{"formula": "Co3Pt3Ru3Ta2V", "sg": "P-1, triclinic", "xc": "PBEsol", "N(E) within ~0.4 eV of E_F [states/eV per atom]": 0.792, "shear modulus (VRH average) [GPa]": 168.5, "aggregate Young's modulus Y (VRH) [GPa]": 424.3, "highest phonon frequency at q = 0 for the cell used in the calculation [cm⁻¹]": 262.1, "enthalpy of mixing ΔH_mix from the Pmmm end members VRuCoPt and TaRuCoPt [meV/atom]": 11.12, "Poisson's ratio ν_H in the Hill approximation": 0.259}
{"formula": "sodium lutetium sulfide", "sg": "R-3m, rhombohedral", "case": "ε_biax = -1.5% in the (0001) plane", "xc": "r²SCAN", "calculated smallest valence-to-conduction band gap at the same k-point [eV]": 3.513}
{"formula": "platinum(II) sulfide", "sg": "P42/mmc, tetragonal", "case": "-1.5% uniaxial strain parallel to [100]", "xc": "GFN1-xTB (tight binding)", "E_strain [meV/atom]": 0.807, "uniaxial stress (+ tensile, − compressive) [GPa]": -0.876}
{"formula": "Ba6MgO8Zn", "sg": "R32, rhombohedral", "xc": "SG4", "atomic volume [Å3/atom]": 18.2}